Q: What does r2SCAN meta-GGA give for a free-standing [100] NW (diameter 0.58 nm) of AlRu [Pm-3m, #221] (wire stoichiometry Al3Ru3, 6 atoms in the 1D unit cell, temperature 300 K, axial current flow) (remark: not checked against measurements; magnetic here, unlike the bulk, perhaps spuriously)?
A: The ballistic conductance is 4.82 G₀, the G_ballistic/A is 1.40 ×10¹⁵ S/m², the bulk-normalized ballistic conductance per area is 1.10, the bulk-normalized conductivity (CRTA, same τ as bulk) is 0.967 and the majority-spin fraction of the ballistic conductance is 41 %.

Q: What does r2SCAN meta-GGA give for a free-standing [110] NW (diameter 1.53 nm) of AlIr [Pm-3m, #221] (wire stoichiometry Al29Ir29, 58 atoms in the 1D unit cell, temperature 300 K, axial current flow) (remark: not checked against measurements; magnetic here, unlike the bulk, perhaps spuriously; functionals differ widely on its moments; its moments gain little, and may vanish with more k-points; the k-mesh may miscount a channel)?
A: The conductance in the ballistic limit (Fermi energy shifted by -0.2 eV) is 9.18 G₀, the conductance in the ballistic limit (Fermi energy shifted by -0.1 eV) is 10.4 G₀, the conductance in the ballistic limit (Fermi energy shifted by +0.1 eV) is 8.65 G₀ and the conductance in the ballistic limit (Fermi energy shifted by +0.2 eV) is 7.58 G₀.

Task: estimate the r2SCAN meta-GGA result for a free-standing [110] NW (diameter 1.66 nm) of NiSi2 [Fm-3m, #225] (wire stoichiometry Ni21Si42, 63 atoms in the 1D unit cell, temperature 300 K, axial current flow) (remark: not checked against measurements).
Answer: conductance in the ballistic limit (Fermi energy shifted by -0.2 eV) 15.4 G₀, conductance in the ballistic limit (Fermi energy shifted by -0.1 eV) 14.7 G₀, conductance in the ballistic limit (Fermi energy shifted by +0.1 eV) 14.5 G₀ and conductance in the ballistic limit (Fermi energy shifted by +0.2 eV) 15.2 G₀

Task: estimate the PBEsol on rescaled r²SCAN geometries result for a free-standing 1.27 nm diameter [100] nanowire of W [Im-3m] (25 atoms per repeat, 300 K, current along the wire) (remark: not checked against measurements).
Answer: ballistic conductance 18.5 G₀, G_ballistic/A 1.15 ×10¹⁵ S/m², bulk-normalized ballistic conductance per area 1.16 and bulk-normalized conductivity (CRTA, same τ as bulk) 0.862

Q: What does r2SCAN meta-GGA give for a free-standing [10-10] NW (diameter 0.46 nm) of TaN [P-6m2, #187] (wire stoichiometry Ta4N4, 8 atoms in the 1D unit cell, temperature 300 K, axial current flow) (remark: not checked against measurements; partly reconstructed from the ideal cut; gapped, so only thermal carriers conduct and the value is very unsure)?
A: The ballistic conductance is 0.000 G₀, the G_ballistic/A is 0.000 ×10¹⁵ S/m², the bulk-normalized ballistic conductance per area is 0.0001 and the bulk-normalized conductivity (CRTA, same τ as bulk) is 0.000.

Task: estimate the PBEsol on rescaled r²SCAN geometries result for a free-standing 0.79 nm diameter [2-1-10] nanowire of VSi2 [P6222] (18 atoms per repeat, as V6Si12, 300 K, current along the wire) (remark: not checked against measurements; partly reconstructed from the ideal cut; functionals differ widely on its moments; very sensitive to the Fermi level).
Answer: ballistic conductance 2.80 G₀, G_ballistic/A 0.438 ×10¹⁵ S/m², bulk-normalized ballistic conductance per area 1.02 and bulk-normalized conductivity (CRTA, same τ as bulk) 1.40

Q: What does GGA-PBEsol give for a free-standing 1.06 nm diameter [111] nanowire of CoAl [Pm-3m] (38 atoms per repeat, as Al19Co19, 300 K, current along the wire) (remark: not checked against measurements)?
A: The ballistic conductance is 5.95 G₀, the G_ballistic/A is 0.527 ×10¹⁵ S/m², the bulk-normalized ballistic conductance per area is 1.20, the bulk-normalized conductivity (CRTA, same τ as bulk) is 0.652 and the majority-spin fraction of the ballistic conductance is 39 %.

Q: What does r2SCAN meta-GGA give for a free-standing [100] NW (diameter 1.27 nm) of Al [Fm-3m, #225] (32 atoms/cell, 300 K, I ∥ wire axis) (remark: not checked against measurements)?
A: The conductance in the ballistic limit (Fermi energy shifted by -0.2 eV) is 19.2 G₀, the conductance in the ballistic limit (Fermi energy shifted by -0.1 eV) is 21.3 G₀, the conductance in the ballistic limit (Fermi energy shifted by +0.1 eV) is 23.6 G₀ and the conductance in the ballistic limit (Fermi energy shifted by +0.2 eV) is 17.9 G₀.

Task: estimate the PBEsol + non-self-consistent spin-orbit coupling on rescaled r²SCAN geometries result for a free-standing [111] NW (diameter 0.59 nm) of AlPt [P213, #198] (wire stoichiometry Al8Pt8, 16 atoms in the 1D unit cell, temperature 300 K, axial current flow) (remark: not checked against measurements; partly reconstructed from the ideal cut).
Answer: conductance in the ballistic limit (Fermi energy shifted by -0.2 eV) 1.10 G₀, conductance in the ballistic limit (Fermi energy shifted by -0.1 eV) 1.02 G₀, conductance in the ballistic limit (Fermi energy shifted by +0.1 eV) 1.21 G₀ and conductance in the ballistic limit (Fermi energy shifted by +0.2 eV) 2.08 G₀

Q: What does r2SCAN meta-GGA give for a free-standing 0.81 nm diameter [110] nanowire of ZrN [Fm-3m] (14 atoms per repeat, as Zr7N7, 300 K, current along the wire) (remark: not checked against measurements; magnetic here, unlike the bulk, perhaps spuriously; a lower magnetic state may have been missed)?
A: The conductance in the ballistic limit (Fermi energy shifted by -0.2 eV) is 1.71 G₀, the conductance in the ballistic limit (Fermi energy shifted by -0.1 eV) is 1.65 G₀, the conductance in the ballistic limit (Fermi energy shifted by +0.1 eV) is 1.50 G₀ and the conductance in the ballistic limit (Fermi energy shifted by +0.2 eV) is 1.77 G₀.

Task: estimate the PBEsol + non-self-consistent spin-orbit coupling on rescaled r²SCAN geometries result for a free-standing 0.86 nm diameter [110] nanowire of RhSi [P213] (30 atoms per repeat, as Rh15Si15, 300 K, current along the wire) (remark: not checked against measurements; functionals differ widely on its moments; the k-mesh may miscount a channel).
Answer: conductance in the ballistic limit (Fermi energy shifted by -0.2 eV) 1.43 G₀, conductance in the ballistic limit (Fermi energy shifted by -0.1 eV) 0.852 G₀, conductance in the ballistic limit (Fermi energy shifted by +0.1 eV) 0.953 G₀ and conductance in the ballistic limit (Fermi energy shifted by +0.2 eV) 1.50 G₀

Task: estimate the RPBE on rescaled r²SCAN geometries result for a free-standing [001] NW (diameter 0.55 nm) of TiSi [Pnma, #62] (wire stoichiometry Ti4Si4, 8 atoms in the 1D unit cell, temperature 300 K, axial current flow) (remark: not checked against measurements; very sensitive to the Fermi level).
Answer: conductance in the ballistic limit (Fermi energy shifted by -0.2 eV) 0.503 G₀, conductance in the ballistic limit (Fermi energy shifted by -0.1 eV) 0.624 G₀, conductance in the ballistic limit (Fermi energy shifted by +0.1 eV) 1.48 G₀ and conductance in the ballistic limit (Fermi energy shifted by +0.2 eV) 1.74 G₀

Q: What does r2SCAN meta-GGA give for a free-standing 1.21 nm diameter [110] nanowire of TiN [Fm-3m] (36 atoms per repeat, as Ti18N18, 300 K, current along the wire) (remark: not checked against measurements; magnetic here, unlike the bulk, perhaps spuriously)?
A: The ballistic conductance is 3.09 G₀, the G_ballistic/A is 0.210 ×10¹⁵ S/m², the bulk-normalized ballistic conductance per area is 0.167, the bulk-normalized conductivity (CRTA, same τ as bulk) is 0.0711 and the proportion of the ballistic conductance G_bal in the spin channel with the higher transmission is 50 %.

Task: estimate the r2SCAN meta-GGA result for a free-standing [2-1-10] NW (diameter 2.12 nm) of Os [P63/mmc, #194] (69 atoms/cell, 300 K, I ∥ wire axis) (remark: not checked against measurements; the k-mesh may miscount a channel).
Answer: conductance in the ballistic limit (Fermi energy shifted by -0.2 eV) 53.9 G₀, conductance in the ballistic limit (Fermi energy shifted by -0.1 eV) 54.0 G₀, conductance in the ballistic limit (Fermi energy shifted by +0.1 eV) 54.6 G₀ and conductance in the ballistic limit (Fermi energy shifted by +0.2 eV) 56.2 G₀

Q: What does RPBE on rescaled r²SCAN geometries give for a free-standing [110] NW (diameter 0.57 nm) of AlRh [Pm-3m, #221] (wire stoichiometry Al4Rh4, 8 atoms in the 1D unit cell, temperature 300 K, axial current flow) (remark: not checked against measurements)?
A: The ballistic conductance is 3.39 G₀, the G_ballistic/A is 1.02 ×10¹⁵ S/m², the bulk-normalized ballistic conductance per area is 2.43 and the bulk-normalized conductivity (CRTA, same τ as bulk) is 2.01.

Q: What does RPBE on rescaled r²SCAN geometries give for a free-standing [001] NW (diameter 0.45 nm) of Ru2Si [Pnma, #62] (wire stoichiometry Ru6Si3, 9 atoms in the 1D unit cell, temperature 300 K, axial current flow) (remark: not checked against measurements; partly reconstructed from the ideal cut)?
A: The ballistic conductance is 1.06 G₀, the G_ballistic/A is 0.508 ×10¹⁵ S/m², the bulk-normalized ballistic conductance per area is 0.953, the bulk-normalized conductivity (CRTA, same τ as bulk) is 0.961 and the majority-spin fraction of the ballistic conductance is 54 %.